Calculated properties

Crystal  System  Theory  Remark  Result
gaseous ZnEt(NCO)⁻  doublet, anion of: ethyl(isocyanato)zinc  ωB97X-D3(BJ)  -  Zn-C distance (center to ligand) 2.040 Å; Zn-N distance 1.992 Å; C-Zn-N angle 116 degrees
gaseous SnEt4  name: tetraethyltin  ωB97M-V//ωB97X-D3(BJ)  not checked against measurements  vertical ionization energy 8.86 eV; adiabatic ionization energy 7.95 eV
clean W(110)  reaction BuSH → C4H9* + S* + H* (in which further bonds part too; BuSH = butanethiol), 1.13 nm² of surface per supercell  r2SCAN+rVV10  -  C-S distance at the transition state (a bond that the reaction breaks) 2.27 Å; lower bound on the transition state's imaginary frequency 338 cm-1
V_O+NH near the interface of amorphous HfO₂ on amorphous In₂O₃  a-In₂O₃ side of interface 1, d = 6.5 Å  TASK  one site in one model; shallow levels aren't counted; the passivant doesn't stay bonded at the defect  stable charge with the Fermi level at the VBM of amorphous In2O3 2 e; stable charge with the Fermi level at the CBM of amorphous In2O3 0.00 e
substitutional aluminum on an tungsten site in a-W₃₆Si₁₄N₅₀  mean of the per-site values  r2SCAN meta-GGA  not checked against measurements; a learned potential made the glass; the glass settled further at some sites; sites were chosen for an easy hop of the host's atom  barrier to hop into a neighbouring W vacancy 0.92 eV
cyclopentadienyl adsorbates on iridium (211)  slab area 1.09 × 10⁻¹⁴ cm² per cell  r2SCAN+rVV10//rev-vdW-DF2  not checked against measurements  mean formation energy per adsorbate (0.9 per nm², against CH4(g) and H2(g)) 3.54 eV; mean formation energy per adsorbate (1.8 per nm², against CH4(g) and H2(g)) 3.67 eV; mean formation energy per adsorbate (2.7 per nm², against CH4(g) and H2(g)) 3.93 eV; mean formation energy per adsorbate (3.7 per nm², against CH4(g) and H2(g)) 4.52 eV
wurtzite ZnO  substitutional Ta on the Zn site (Ta_Zn), net charge +3 per defect, number density 1 x 10^20/cm^3, scattering by free charge carriers excluded  PBEsol (partly with r2SCAN force constants) + T-matrix and Boltzmann transport  the same calculation in r2SCAN missed its lab check on dopants that give free carriers; the defect's scattering is probably a little low  mean phonon-defect scattering rate (1.5 THz) 77 ns⁻¹; mean phonon-defect scattering rate (2 THz) 45 ns⁻¹; mean phonon-defect scattering rate (3 THz) 110 ns⁻¹; mean phonon-defect scattering rate (4 THz) 100 ns⁻¹
hydroxylated α-cristobalite SiO₂(101) (single silanols, 4.9 OH/nm²)  C atom (in C3H9O3Si; bonded to 2 H, O and Si) of the adsorbed product of the step O-SiMe3* + O3 → O-SiMe2(CH2-OOOH)* (earlier: SiMe3(NMe2) binds at O-H and loses NMe2 as HNMe2), coverage 0.61 × 10¹⁴ cm⁻²  HSE06 ΔSCF on r2SCAN+rVV10 geometries  not checked against measurements; the product may have lower forms  core-level C 1s binding-energy shift (relative to C bonded to 3 H and Si in gaseous SiMe3(NMe2)) 1.71 eV
acetic acid adsorbed on TiN(111), with a full layer of NH in the places of the next N  1.08 intact molecules per nm²  r2SCAN+rVV10  an idealized termination  deformation energy of the surface 0.14 eV; deformation energy of the adsorbate 0.04 eV; interaction energy of the deformed adsorbate and surface -0.75 eV; nonlocal dispersion term of the adsorption energy -0.21 eV
amorphous HfO2 with 6.7 OH per nm²  reaction [C5H7O2]* + HfCl4 → Cl* + [C5H7O2]HfCl3* at a full inhibitor layer of acetylacetone (enol) (bound by Hacac + OH* → C5H7O2* + H2O; 3.3 per nm²), 1.19 nm² cell, gas at 10 Pa  transition-state theory on rev-vdW-DF2//r2SCAN+rVV10  not checked against measurements; from a constrained structure, not a true saddle; in the adsorbed product the ligand only bridges to the surface; one patch of a glass that a learned potential made; the product can fall back, so it assumes a further step that takes 1 s; the top may be a constrained point on the way into the layer; with estimated vibrations  log10 of the net rate per site in s⁻¹, ignoring competing reactions (150 °C) 1.0; log10 of the net rate per site in s⁻¹, ignoring competing reactions (250 °C) -0.1; log10 of the net rate per site in s⁻¹, ignoring competing reactions (350 °C) -2.4
antipolar orthorhombic (Pbca) HfO₂ doped with 6.25 cat.% Ce  Hf₃₀Ce₂O₆₄ SQS supercell, one configuration, matched to the polar phase's (001) plane at +2% biaxial strain, own lowest-energy orientation  r2SCAN+rVV10  -  volume per cation site 34.08 Å³; mean in-plane stress (positive if tensile) 7.7 GPa
tetragonal ZrO₂ in P42/nmc with Gd at 6.25% and Si at 3.12% of the cation sites and O vacancies at 1.56% of the O sites for charge neutrality  fully relaxed Zr₂₉Gd₂SiO₆₃ supercell, one special quasi-random structure  r2SCAN+rVV10  this method missed its lab check  mean static permittivity (at fixed strain) 34.0; lowest principal static permittivity (at fixed strain) 21.8; middle principal static permittivity (at fixed strain) 39.4; highest principal static permittivity (at fixed strain) 40.9